trigonal Rb4Sr(O2)3 (P3) / r2SCAN meta-GGA / formation energy: -1.29 eV/atom
monoclinic CaTiN2 (P2_1/c) / DFT (PBE) / formation energy: -1.30 eV/atom
tetragonal Co2Ni3Zn5 (P4/mmm) / r2SCAN meta-GGA / formation energy: -0.15 eV/atom
MgBeGa2Te5 (P1) / r2SCAN meta-GGA / formation energy: -0.54 eV/atom
Sr3CrO5 (Pmmn) / r²SCAN+U / formation energy: -2.84 eV/atom
orthorhombic Tl2Cu2SiTe4 (Ibam) / r²SCAN+rVV10 / formation energy: -0.17 eV/atom
Li2MgBi (F-43m) / r2SCAN meta-GGA / formation energy: -0.30 eV/atom
rhombohedral Cu3Ge4TcO12 (R-3) / r2SCAN meta-GGA / formation energy: -1.31 eV/atom
CsRbO (P2/m) / r2SCAN meta-GGA / formation energy: -1.07 eV/atom
MnGeP2 (I-42d) / DFT (PBE) / formation energy: -0.09 eV/atom
hexagonal thallium monoselenide (P6_3/mmc) / r²SCAN+rVV10 / formation energy: -0.33 eV/atom; vs experiment: TlSe (I4/mcm): formation enthalpy = -14.65 kcal/mol (298 K)
Eu2Cu2SiAs (Pc) / r2SCAN meta-GGA / formation energy: -0.71 eV/atom